Computed values

- CaLaF5 (I41md): r2SCAN calculated least direct gap 6.63 eV
- CrRuCl$_6$ (P$\bar{3}$1m), double counting: following, kelvin: 600: PBEsol+DMFT at 600 K, paramagnetic gap of the paramagnet by DMFT 0.6 eV, paramagnet's largest lasting local moment along one axis by DMFT 3.0 μB, largest instantaneous local moment along one axis by DMFT 3.20 μB
- Li$_2$B$_2$O$_3$F$_2$ (Ccc2): r2SCAN electronic permittivity by r2SCAN 2.27
- GdMg2 (P6/mmm): PBE density 4.30 g/cm³, energy above competing phases 13 meV/atom, cohesive energy 2.31 eV/atom, states at Fermi level 0.76 per eV per atom
- Ag3F2 (P63/mcm): HSE06 density 7.87 g/cm³
- potassium pentafluoroaluminate (P4/mmm): r2SCAN+rVV10 bulk modulus 33 GPa
- Th2Ni3P4 (P-4m2): r2SCAN formation energy -1.11 eV/atom
- C15 LuCo$_2$: PBE density 10.99 g/cm³, energy above competing phases -33 meV/atom, cohesive energy 5.01 eV/atom, states at Fermi level 1.12 per eV per atom
- BeMnSiO$_4$ (I$\bar{4}$), double counting: following, kelvin: 600: PBEsol+DMFT at 600 K magnetic ions' share of the states at the poorer edge of the gap by DMFT, taken as 0 if there is no gap or a wide band sets it 57 %, mean lasting moment of the Mn atoms by DMFT 4.9 μB
- MnRuO3 (R-3): r2SCAN+U magnetic moment 0.60 μB/atom
- NaY(CN$_2$)$_2$ (C2/m): r2SCAN formation energy -0.86 eV/atom
- cobalt phosphosulfide (P2$_1$/c), no spin: r2SCAN formation energy -0.61 eV/atom
- Cd(NH$_3$)I$_2$ (Cm): optB86b-vdW formation energy -0.45 eV/atom
- CsKSe (P4/nmm): PBE calculated least direct gap 1.97 eV
- MgPtAu4 (Cmmm): r2SCAN volume 16.9 Å³/atom
- iron(II) molybdate (Cmcm): r2SCAN+U lesser of the donor's d share of the valence edge and the acceptor's d share of the conduction edge 52 %